Calculations on neutral Al(Au) in hexagonal HfAuAl in P6̄m2 (36 atoms per supercell) with DFT-r2SCAN yield a density of states within about 0.4 eV of the Fermi level of 0.437 states/eV per atom.
With r²SCAN+SOC, we obtain for neutral V(Ga) in tetragonal ordered TiRhNiGa₀.₅Al₀.₅ in P4̄m2 (32 atoms per supercell) a density of states within about 0.4 eV of the Fermi level of 0.759 states/eV per atom.
Calculations on a neutral W-on-In antisite in Ti2WIn in P4/mmm (32-atom cell) with DFT-PBEsol yield a density of states within about 0.4 eV of the Fermi level of 0.744 states/eV per atom.
With DFT (LDA), we obtain for a neutral Al vacancy in Al2AsSb in R-3m (28-atom cell) a density of states within about 0.4 eV of the Fermi level of 0.357 states/eV per atom.
With r²SCAN+D3(BJ)-ATM, we obtain for rhombohedral Ta₂Nb₂MoSe₁₀ in R3m a density of states within about 0.4 eV of the Fermi level of 0.554 states/eV per atom.
Calculations on neutral V(S) (site 3 of 4) in monoclinic Bi₅S₇ in C2/m (36 atoms per supercell) with DFT-PBEsol yield a density of states within about 0.4 eV of the Fermi level of 0.237 states/eV per atom.
Calculations on Zr(Ti) (14-fold site) in trigonal ordered Hf₀.₅Ti₁.₅Al in P3̄m1 (with 5.56% zirconium) with DFT-PBEsol yield a density of states within about 0.4 eV of the Fermi level of 0.989 states/eV per atom.
Calculations on a neutral Ge-on-Pt antisite (site 2 of 5) in Mg3Pt12Ge in P4/mmm (32-atom cell) with r²SCAN+D3(BJ)-ATM yield a density of states within about 0.4 eV of the Fermi level of 0.604 states/eV per atom.
Calculations on orthorhombic TiNbMo₅ in Fmm2 with DFT-PBEsol yield a density of states within about 0.4 eV of the Fermi level of 0.810 states/eV per atom.
With r²SCAN+rVV10, we obtain for neutral Ni(Ag) in tetragonal CoNi₂AgAl₄ in P4/mmm (32 atoms per supercell) a density of states within about 0.4 eV of the Fermi level of 0.336 states/eV per atom, a spin polarisation near the Fermi level of -11.82 % and a largest spin moment on one atom of 1.145 μB.
Calculations on a neutral Ir vacancy in Ba2IrMnO6 in Fm-3m (40-atom cell) with DFT-r2SCAN (remark: doubtful) yield a density of states within about 0.4 eV of the Fermi level of 0.428 states/eV per atom, a spin polarisation near the Fermi level of 63.03 % and a net spin moment of the cell of 21.17 μB.
Calculations on a neutral Bi vacancy (3-fold site) in Au3Bi5Sb in P31m (27-atom cell) with DFT-r2SCAN yield a density of states within about 0.4 eV of the Fermi level of 0.441 states/eV per atom.
Calculations on In(Al) (next to 2 Ni and 6 Ru) in rhombohedral Ru₆NiAl₇ in R3̄ (1 in every 14 substituted) with WC yield a density of states within about 0.4 eV of the Fermi level of 0.708 states/eV per atom.
With r²SCAN+D3(BJ)+SOC, we obtain for a neutral Ge vacancy (6-fold site) in LaRuGe3 in I4mm (25-atom cell) a density of states within about 0.4 eV of the Fermi level of 0.456 states/eV per atom.
With DFT (LDA), we obtain for neutral V(Co) (next to 4 Al and 4 Ti) in tetragonal Ti₂Co₃Al in P4/mmm (24 atoms per supercell) a density of states within about 0.4 eV of the Fermi level of 1.012 states/eV per atom, a spin polarisation near the Fermi level of 1.84 %, a net spin moment of the cell of 1.153 μB and a largest spin moment on one atom of 0.268 μB.
With DFT-HSE06, we obtain for Cu substituting for Ni (next to 3 B and 10 Ni) in Ni3B in P1 (1 in 24) a density of states within about 0.4 eV of the Fermi level of 0.442 states/eV per atom.
Calculations on a neutral Pt-on-Cu antisite in Pt2CuAl6 in Immm (36-atom cell) with r²SCAN+D3(BJ) yield a density of states within about 0.4 eV of the Fermi level of 0.372 states/eV per atom.
With DFT-r2SCAN, we obtain for W(Zr) in tetragonal ZrIr₂Pd in P4/mmm (1 in every 8 substituted) a density of states within about 0.4 eV of the Fermi level of 0.640 states/eV per atom.
Calculations on Hf(Nb) in MAX-phase Nb₂GaC (1 in every 16 substituted) with OFR2 yield a density of states within about 0.4 eV of the Fermi level of 0.405 states/eV per atom.
With DFT (LDA), we obtain for Zn substituting for In in RhPdCuIn in F-43m (25% Zn) (remark: doubtful) a density of states within about 0.4 eV of the Fermi level of 0.516 states/eV per atom.
Calculations on orthorhombic Ca₁₀InHg₅ in Cmmm (short dopant–dopant distance) with DFT-r2SCAN yield a density of states within about 0.4 eV of the Fermi level of 0.831 states/eV per atom and an interaction energy of the pair (negative for attraction) of -0.054 eV.
Calculations on Mn(Co) (site 2 of 2) in orthorhombic Co₂NiCuAl₄ in Pmm2 (1 in every 8 substituted) with DFT-HSE06 yield a density of states within about 0.4 eV of the Fermi level of 0.254 states/eV per atom.
Calculations on a neutral N interstitial in Hf4ZrTiN6 in P3 (36-atom cell) with DFT-r2SCAN yield a density of states within about 0.4 eV of the Fermi level of 0.249 states/eV per atom.
With DFT-PBEsol, we obtain for neutral V(Bi) in tetragonal Sc₅Ni₂Bi in I4/mcm (32 atoms per supercell) a density of states within about 0.4 eV of the Fermi level of 1.181 states/eV per atom.
Calculations on neutral Snᵢ in trigonal MgLaSn in P31m (27 atoms per supercell) with DFT-PBEsol yield a density of states within about 0.4 eV of the Fermi level of 0.574 states/eV per atom.
Calculations on MgScRhPt in P-42m with SCAN yield a density of states within about 0.4 eV of the Fermi level of 0.342 states/eV per atom.
With DFT-PBEsol, we obtain for Mo(Sc) in hexagonal Sc₂AsSe in P6₃/mmc (1 in every 16 substituted) a density of states within about 0.4 eV of the Fermi level of 0.394 states/eV per atom.
Calculations on a neutral Y interstitial in Y4AuAl3 in P4/mmm (32-atom cell) with DFT-PBEsol (remark: doubtful) yield a density of states within about 0.4 eV of the Fermi level of 0.676 states/eV per atom.
With optB88-vdW, we obtain for cubic Zr₆InBi in Pm3̄ a density of states within about 0.4 eV of the Fermi level of 1.285 states/eV per atom.
With r²SCAN+SOC, we obtain for neutral Ti(Nb) (next to 8 Nb) in cubic TiNb₃ in Fm3̄m (32 atoms per supercell) a density of states within about 0.4 eV of the Fermi level of 1.600 states/eV per atom.
With HISS, we obtain for neutral V(Mg) in tetragonal MgGa₆Al in P4/mmm (32 atoms per supercell) a density of states within about 0.4 eV of the Fermi level of 0.311 states/eV per atom.
With DFT-r2SCAN, we obtain for Te(Se) (next to 1 Au and 3 Ni) in tetragonal AuNi₅Se₈ in I4̄m2 (1 in every 16 substituted) a density of states within about 0.4 eV of the Fermi level of 0.601 states/eV per atom.